transition-state theory on HSE06-D3(BJ)//r²SCAN+rVV10 with a CCSD(T) cluster correction predicts that the reaction O-H* + O-AlMe(OiPr)* → (O)2Al(OiPr)* + CH4 (later ligand exchange; following O-H* + AlMe2(OiPr) → O-AlMe(OiPr)* + CH4; the grafted Al is bonded to one O and one OH of the surface) on OH- and H-passivated Si(100)-2×1 with one of each per dimer, lined up on opposite sides of the dimer row (periodic cell with a 1.18 nm² cross section) (remark: r2SCAN+rVV10 missed its lab check on barriers) has a log₁₀(k/s⁻¹) for barrier crossing at 100 °C of 0.6, a log₁₀(k/s⁻¹) for barrier crossing at 200 °C of 3.2, a log₁₀(k/s⁻¹) for barrier crossing at 300 °C of 4.8 and a log₁₀(k/s⁻¹) for barrier crossing at 400 °C of 6.0.

transition-state theory on rev-vdW-DF2//r²SCAN+rVV10 gives the reaction O-BMe2* + O3 → O-BMe(OOOMe)* (oxidant's insertion; following O-H* + BMe3 → O-BMe2* + CH4; the grafted B is bonded to one O of the surface) on α-cristobalite SiO2(101) with 4.9 single Si-OH groups per nm² (1.63 nm² slab cell) (remark: not checked against measurements; a barrierless path may exist; a lower path may exist; one determinant describes ozone poorly; other bonds change too) a log10 of the rate constant in s⁻¹ from the adsorbed state at 300 °C of 9.8 and a log10 of the rate constant in s⁻¹ from the adsorbed state at 400 °C of 10.0.